Calculated properties

Crystal  Symmetry  Method  Remark  top zone-centre optical mode [cm-1]
Cs$_{2}$HfWCl$_{6}$  P-3m1  PET-MAD-S 1.6 (machine-learned potential)  without LO-TO splitting  286